- MoCl adsorbed on Mo(110) with an O precoverage of 10.7 nm⁻², slab area 1.12 × 10⁻¹⁴ cm² per cell: optB88-vdW//rev-vdW-DF2 (remark: the same calculation in rev-vdW-DF2 missed its lab check on clean surfaces; the layer rearranges into a higher form than its reference, and a lower one may exist; the layer has a lower arrangement that the search missed) formation energy (against Mo(s), HCl(g) and H2(g)) -0.14 eV, change in adsorption energy from the clean surface (positive if weaker) 0.72 eV
- single gas-phase pair of neutral W and Pb atoms, lowest-lying state found, unrestricted orbitals: scalar-relativistic MP2 (remark: less sure, as one determinant describes the pair poorly; unlike r2SCAN's) net number of unpaired spins (2 Å apart) 2
- SiO2 on Si0.75Ge0.25(001) strained to Si, Si atom (bonded to 3 Si at 2.34 to 2.39 Å and 1 As at 2.42 Å; bonded to the added As; 2.0 Å into the Si0.75Ge0.25 from the interface) at a Si dangling bond (backed by three Si) with As in place of the Si (charge 0; 0.6 Å into the Si0.75Ge0.25 from the interface) in a stack: HSE06 (remark: one small model of the interface; the alloy is an ordered stand-in) intrinsic-atomic-orbital (IAO) charge of Si (ground state) -0.01 e
- the L12 Al3Sc(111) / 11.5 N atoms per nm² / L12 Al3Sc(111) junction, listed from the bottom up, close-packed rows parallel, the two leads aligned: r²SCAN + Landauer transport (remark: this method missed its lab check on sharp joins of pure metals; an idealized interface) specific resistance 3.10 fΩ m², mean electron reflection probability 62.6 %, Landauer conductance per area 0.2020 ×10¹⁵ S/m²
- oxygen vacancy (V_O) in the vicinity of the SiO2/Si(110) interface, d = 5.5 Å from interface 2 into a-SiO2, local coordination 2 × Si: HISS (remark: one site in one model; one charge is only metastable; not converged with the cell's size; the same calculation in HSE06 missed its lab check) transition level above valence band of Si (+2/+1) -0.12 eV, transition level above valence band of Si (+2/0) -0.64 eV
- amorphous InGaZnO_x (In/Ga/Zn molar ratio 2/1/2), O atom (bonded to 2 In and 1 Ga; to 2 In and 2 Ga without the defect; 2.58 Å from the defect) at an O vacancy holding one H (charge -1; as H on metal; the missing O was bonded to 1 In, 1 Ga and 2 Zn; nearest metals Ga at 1.5 Å, In at 1.9 Å, Zn at 2.2 Å, In at 3.0 Å and In at 3.6 Å): LAK on r²SCAN geometries (remark: such values missed their lab check; a learned potential made the glass; metals trap two of the electrons, and in HSE06 such forms are almost never as stable as charge +1) quadrupole coupling C_Q of ¹⁷O 4.03 MHz
- the gas-phase reaction Ru(Me-amd)2(CO)2 → RuH(Me-amd)(CO)2 + CH3NC(CH3)NCH2, Me-amd: N,N'-dimethylacetamidinate: PBE0-D3(BJ) (remark: the same calculation in ωB97M-V missed its lab check on main-group barriers; the saddle lies below the separated products; a bond opens before this saddle, over an unknown barrier) activation enthalpy at 298 K (one step) 126.4 kJ/mol, activation entropy at 298 K and 1 bar (one step) -16 J/(mol K)
- silicon–fluorine bond cleavage in SiF3-F by H3PO4 under aqueous conditions, with 3 extra explicit water molecules and 1 M etchant, via an associative route: LC-ωPBE-D3(BJ)/SMD//B3LYP-D4 (remark: this method missed its lab check) Gibbs energy of the reactant complex relative to the separated reactants (25 °C) 33.7 kJ/mol, Gibbs energy of the first transition state relative to the separated reactants (Si-O forms and H transfer, 25 °C) 39.6 kJ/mol, Gibbs energy of the first intermediate relative to the separated reactants (adduct, 25 °C) -12.6 kJ/mol, Gibbs energy of the second transition state relative to the separated reactants (Si-O forms, 25 °C) 5.0 kJ/mol, Gibbs energy of the second intermediate relative to the separated reactants (adduct, 25 °C) -21.6 kJ/mol, Gibbs energy of the third transition state relative to the separated reactants (Si-F breaks and H transfer, 25 °C) 33.4 kJ/mol
- 3-cation-layer free-standing (0001) slab of hexagonal wurtzite AlN (P63mc), 2×2 supercell, 3 OH⁻ adsorbed on the positive surface and as many H⁺ on the negative surface per 33 Å² cell: PBEsol on r²SCAN+rVV10 geometries (remark: not checked against measurements; sensitive to the arrangement of H) vacuum level at the polarization's positive face minus that at its negative face 0.83 eV
- gas-phase abstraction Ta((CH3)3CN)(N(CH3)2)3 + H → Ta(CH3C(CH2)(CH3)N)(N(CH3)2)3 + H2: transition-state theory with Eckart tunneling on PBE0-D3(BJ)//ωB97X-D3(BJ) (remark: not checked against measurements) log10 of the rate constant in cm³ molecule⁻¹ s⁻¹ (100 °C, high-pressure limit) -13.9, log10 of the rate constant in cm³ molecule⁻¹ s⁻¹ (200 °C, high-pressure limit) -13.1, log10 of the rate constant in cm³ molecule⁻¹ s⁻¹ (300 °C, high-pressure limit) -12.6, log10 of the rate constant in cm³ molecule⁻¹ s⁻¹ (400 °C, high-pressure limit) -12.2
- amorphous InGaZnO4 with a surface OH density of 6.9 nm⁻², surface Ga atom (bonded to 4 O, and to O of the adsorbate; 2.6 Å below the adsorbate-free surface's top heavy atom) beside intact adsorbed EtOH, at a coverage of 0.86/nm²: r²SCAN+rVV10 (remark: one small patch, and a learned potential made the glass; the surface is metastable, as it has a lower form) shortest bond length Ga-O 1.84 Å, longest bond length Ga-O 1.94 Å, bond length Ga-O (to the adsorbate) 2.19 Å
- free-standing α-Al2O3(01-12) thin film (corundum, R-3c, 8 cation layers), clean surfaces, biaxial strain ε = +2%, indices of the 4.8 × 4.8 × 13.0 Å bulk cell: r²SCAN+rVV10 (remark: not checked against measurements) effective coordination number in cation layer 1 (counted from the surface, mean of both faces) 4.7, effective coordination number in cation layer 2 (counted from the surface, mean of both faces) 5.7, effective coordination number in cation layer 3 (counted from the surface, mean of both faces) 5.7, effective coordination number in cation layer 4 (counted from the surface, mean of both faces) 5.8
- gaseous GaMeF2: PBE0-D3(BJ) Ga-C distance (centre to ligand) 1.922 Å, Ga-F distance (centre to ligand) 1.740 Å, intrinsic atomic orbital charge on the central Ga 1.36 e, Bader charge on the central Ga 1.75 e
- surface vacancy in fcc Ir(311), unreconstructed surface: PBEsol (remark: not checked against measurements) formation energy (against the bulk) 0.65 eV
- electron-impact ion-pair formation from gas-phase TeF3 giving TeF2⁺ and F⁻: ωB97M-V//ωB97X-D3(BJ) (remark: not checked against measurements) thermochemical threshold energy at 0 K 9.13 eV
- amorphous SiO2 with a surface OH density of 4.1 nm⁻², surface O atom (bonded to Si, and to Hf of the adsorbate; accepting an H bond from O; 0.1 Å below the adsorbate-free surface's top heavy atom) beside reacted Hf(NEt2)4 (turned into C16H41HfN4 (with H from the slab, on O)), at a coverage of 0.34/nm²: r²SCAN on r²SCAN+rVV10 geometries (remark: one small patch, and a learned potential made the glass; the surface is metastable, as it has a lower form; other products may be lower) Bader charge of O (ground state) -1.51 e, Bader charge of O (with the core hole, counting its charge) -0.86 e
- gaseous MoCl4, name: molybdenum tetrachloride: ωB97M-V without VV10//ωB97X-D3(BJ) dipole moment 0.00 D
- SiI2N(C(CH3)(NCH(CH3)2))(CH(CH3)2) adsorbed on Ni/Si-terminated NiSi(111): rev-vdW-DF2 net Bader charge on the adsorbate -0.38 e, work function change on adsorption (one adsorbate per 1.54 nm²) -0.92 eV, highest harmonic wavenumber of the adsorbate 3117 cm-1
- dissociation of adsorbed SiF(CH3)3 into adsorbed Si(CH3)3 and F on Ru(0001): harmonic transition-state theory on RPBE//rev-vdW-DF2 (remark: a lower path, on which other bonds change too, may exist; only an estimate, as no saddle converged; the reactant is unbound in this method, so this means little) log10 of the forward rate constant in s⁻¹ (200 °C) -6.0, log10 of the forward rate constant in s⁻¹ (300 °C) -2.9, log10 of the forward rate constant in s⁻¹ (400 °C) -0.6
- 4-cation-layer free-standing (0001) slab of hexagonal wurtzite ZnO (P63mc), 2×2 slab, F⁻ on the positive side and H⁺ on the negative side, each at a coverage of 2 per 36 Å²: one-shot HSE06 on r²SCAN+rVV10 orbitals and geometries (remark: this method missed its lab check; sensitive to the arrangement of H; the k-mesh can miss a band edge) ionisation energy (from the bulk band edge, polarization's positive face) 7.89 eV, ionisation energy (from the bulk band edge, polarization's negative face) 6.02 eV
- substitutional defect Ag_W in an unsupported 2H-WS2 sheet one monolayer thick: HSE06 (remark: such values missed their lab check) transition level above valence band (-1/-2) 2.59 eV, transition level below conduction band (-1/-2) -0.23 eV, transition level relative to the vacuum level (-1/-2) -3.52 eV
- wurtzite GaN (P63mc), Pd on Ga's site, net spin 3 μB at charge 0 and 2 μB at charge -1: HISS (remark: such values missed their lab check) emission width at 0 K (electron capture at charge 0) 0.43 eV, emission width at 0 K (hole capture at charge -1) 0.40 eV
- Bi at the coincidence interface of Cu(111) with Ti-terminated TiN(111), substituting on the most open Cu site, one solute atom per 0.66 nm², matched at 4:3 surface cells, rotated by 30°, TiN strained by -2.4% and -2.4%: r2SCAN (remark: not checked against measurements; an idealized interface, with no sites tried inside the TiN) segregation energy from a substitutional site in bulk Cu (negative if bound) -0.40 eV
- reaction Al(Me-amd)(CH3)* → Al(CH3)* + Me-amd* on Al-terminated RuAl(100), Me-amd: N,N'-dimethylacetamidinate: optB88-vdW//rev-vdW-DF2 (remark: this method puts whole depositions too far uphill) reaction energy (each species adsorbed separately) 0.56 eV
- an isolated pair of neutral P and Pd atoms, lowest electronic state found, relative to the separate atoms: scalar-relativistic CCSD(T) (remark: not checked against measurements) interaction energy (0.6 Å apart) 728.5 eV, interaction energy (0.7 Å apart) 443.7 eV, interaction energy (0.8 Å apart) 276.1 eV, interaction energy (0.9 Å apart) 166.6 eV, interaction energy (1 Å apart) 99.75 eV, interaction energy (1.1 Å apart) 60.07 eV
- dissociative electron capture by gaseous WHF3 to give WHF2 + F⁻: ωB97M-V//ωB97X-D3(BJ) (remark: not checked against measurements; a ground state's spin is unsure) thermochemical threshold energy at 0 K 2.27 eV
- diamond-cubic Ge, substitutional antimony, charge state +1, free-carrier scattering neglected, defect concentration 1 × 10²⁰ cm⁻³: PBEsol (partly with r²SCAN force constants) + T-matrix and Boltzmann transport (remark: the same calculation in r2SCAN missed its lab check on dopants that give free carriers; the host's gap nearly or wholly closes in this functional) lattice thermal conductivity at 200 K 63.0 W/(m K), lattice thermal conductivity at 400 K 31.1 W/(m K), lattice thermal conductivity at 600 K 20.2 W/(m K)
- surface step Al(C2H5)3Cl* + Ta(CH3)3Cl* → Ta(C2H5)(CH3)3Cl* + Al(C2H5)2Cl* on the aluminum-terminated (110) face of Al3Ta: RPBE//rev-vdW-DF2 (remark: this method puts whole depositions too far uphill) reaction energy (each species adsorbed separately) 0.87 eV
- reaction Ru(CH3C(O)CC(CH3)O)* → Ru* + CH3C(O)CC(CH3)O* on Ru/Si-terminated CsCl-type RuSi(110): rev-vdW-DF2 (remark: the saddle has no imaginary mode on a rigid slab) Ru-C distance in the transition state (breaking bond) 2.74 Å, net Bader charge on the adsorbate in the transition state -1.88 e, zero-point correction to the forward barrier 0.01 eV
- β-Si3N4 (0001) surface with NH2 and NH densities of 6.0 and 6.0 nm⁻², respectively, reaction N-H* + Sn(NMe2)4 → N-Sn(NMe2)3* + HNMe2 (first ligand exchange), slab model with a 1.50 nm² lateral cell: ωB97M-V//r²SCAN+rVV10 (remark: not checked against measurements; includes a rearrangement after desorption) desorption energy of the gaseous product -0.33 eV
- the bcc Mo(110) / C11b Re2Al(103) junction, listed from the bottom up, matched at 6:2 surface cells, strained by up to 2.8%, close-packed rows parallel: r²SCAN + Landauer transport (remark: this method missed its lab check on sharp joins of pure metals; an idealized interface; it has moments that may be an artifact) specific resistance 1.80 fΩ m², mean electron reflection probability (incident from the lower Mo) 72.8 %, mean electron reflection probability (incident from the upper Re2Al) 45.1 %, Landauer conductance per area 0.3280 ×10¹⁵ S/m²
- diamond cubic Si, substitutional scandium, overall spin moment 1 μB when the defect charge is 0, 0 μB when it is -1: DD-r²SCAN (remark: from an extrapolated curve; such barriers missed their lab check, and real ones can be far lower) classical capture barrier from the configuration-coordinate curves (hole capture at charge -1) 0.03 eV, Marcus capture barrier (hole capture at charge -1) 0.02 eV